DFT results

Crystal	Space group	System	Method	Remark	Result
Nb2Re7	P-3m1	-	GGA-PBEsol	-	formation energy 0.08 eV/atom
PTa2	Pnma	-	OFR2	-	formation energy -0.66 eV/atom
ordered Cd0.6Hg0.4S	Imm2	under biaxial strain of +1.5% in the (001) plane, other dimensions fixed	HSE	-	calculated smallest direct gap 1.254 eV; energy relative to the unstrained cell 3.918 meV/atom; mean in-plane stress, positive in tension 1.777 GPa
LaPtAlGe	Cmcm	-	AM05	-	density of states within about 0.2 eV of the Fermi level 0.620 states/eV per atom
Cd2S2SeZn	I4mm	-	r²SCAN	-	volume 20.1 Å³/atom
CuInNi8Sn2	P3m1	-	AM05	doubtful: it includes the strain energy of another functional's geometry	formation energy -0.12 eV/atom
Ta5Pd2	I4/mmm	+3.6% uniaxial strain along [100]	SCAN	-	density of states within about 0.2 eV of the Fermi level 0.853 states/eV per atom
Al4Co5NiTi2	I4/mmm	-	GGA-PBEsol	without LO-TO splitting	highest zone-center phonon 384 cm-1
Mg6O8Ti	Fm-3m	-	SevenNet-0 (machine-learned potential)	-	lowest optical phonon at the zone centre (negative if imaginary) 159.2 cm⁻¹
ordered NbMo0.5W0.5S4	Pmm2	-	rVV10	-	formation energy -1.04 eV/atom
Cu2PdTe6	P-31m	(0001) biaxial strain, ε = +0.5%	MACE-MPA-0 (machine-learned potential)	-	energy relative to the unstrained cell 0.336 meV/atom; mean in-plane stress, positive in tension 0.444 GPa
Ag2Ge2Sm	I4/mmm	(001) biaxial strain, ε = +1%	MACE-MPA-0 (machine-learned potential)	-	energy relative to the unstrained cell 1.511 meV/atom; mean in-plane stress, positive in tension 1.168 GPa
C10H4F2O2Se	Pnma	-	r²SCAN+rVV10	-	electron effective mass 2.40 m_e
Mo3S7SeV	P3m1	lattice fixed to that of TaMo3S7Se	HSE06+D3(BJ)	-	largest spin moment on one atom 1.059 μB
Ti2FeCoSb2	R3m	-	r²SCAN	doubtful	formation energy -0.50 eV/atom
GaPd2SbTi2	Ama2	-	r²SCAN	-	formation energy -0.67 eV/atom
C6H6O7	P212121	under an applied pressure of 2 GPa	GW (G₀W₀@r²SCAN)	-	calculated band gap 7.84 eV
Ag2Al6MoNi	Amm2	under an applied pressure of 3 GPa	HSE	-	density of states within about 0.2 eV of the Fermi level 0.187 states/eV per atom
NbPt6Zn	Amm2	-	MS-B86bl	doubtful: it includes the strain energy of another functional's geometry	formation energy -0.60 eV/atom
Ge5Se6	R-3m	-	vdW-DF2	doubtful: it relaxed to a cell whose proportions differ from the given one's by over 8%	volume 27.8 Å³/atom
AlFe2Ir2SnTi2	P-4m2	uniaxial [110] strain of -1%	HISS	doubtful: the cells may be in different spin or electronic states, so their differences needn't come from the stated change	volume 14.0 Å³/atom
In4Sb2Se9	Cm	-	M05-2X	-	calculated band gap 2.45 eV
FeO6Ti3	Cmc21	-	PET-OMat-S (machine-learned potential)	-	shear modulus (Hill average) 40.50 GPa; Young's modulus (Hill average) 112.3 GPa; Poisson's ratio (Hill average) 0.386; longitudinal speed of sound in a polycrystal 6.790 km/s; transverse speed of sound in a polycrystal 2.925 km/s; elastic Debye temperature 451.3 K
O6SrTeW	P3	-	GGA-PBEsol	without LO-TO splitting	highest zone-center phonon 857 cm-1